Computed values

* α-cristobalite SiO2(101) with 4.9 single silanols per nm², Hf atom (in C12H29HfO4; bonded to 4 O, and to 2 O of the surface) of reacted Hf(OiPr)4 (turned into C12H29HfO4 (with H from the slab, on O)), coverage 0.61 per nm²: PBEsol ΔSCF on r2SCAN+rVV10 geometries (remark: its lab check passed, but had no case like this; its calibration, in a metal, may not carry over; other products may be lower; less sure for a transition metal in a compound) Hf 4f7/2 XPS peak position on a binding-energy scale zeroed at the adsorbate-free surface's vacuum level and calibrated with one measured line 21.07 eV
* fluorinated m-HfO2(-111) slab with 18.3 F atoms per nm² of surface, surface Hf atom (bonded to 5 F and O, and to O of the adsorbate; 0.8 Å below the adsorbate-free surface's top heavy atom) beside intact adsorbed acetylacetone (enol), θ = 0.76 nm⁻²: r2SCAN ΔSCF on r2SCAN+rVV10 geometries (remark: its lab check passed, but had no case like this; the surface is metastable, as it has a lower form; its calibration, in a metal, may not carry over; a bond of the surface opens; less sure for a transition metal in a compound) Hf 4f7/2 XPS peak position on a binding-energy scale zeroed at the adsorbate-free surface's vacuum level and calibrated with one measured line 25.65 eV